First-principles data

According to r²SCAN+rVV10, the band of the O-H stretch of hydrogen-bonded OH bonded to Ge (one mode per cell) at the reacting site after the step Ge-O-H* + HfCl4 → Ge-O-HfCl3* + HCl (earlier: GeCl4 binds at O-H and loses Cl as HCl, then H2O replaces the grafted group's Cl with OH, releasing HCl (three times)) on hydroxylated α-cristobalite SiO2(101) (single silanols, 4.9 OH/nm²) (1.6 nm² per periodic cell) (remark: the product may have lower forms) has an average interatomic distance in the bonds that stretch of 0.989 Å, an axial component of the bond's Cartesian interatomic force constant of 37.7 eV/Å² and a H···O hydrogen-bond length of 1.70 Å.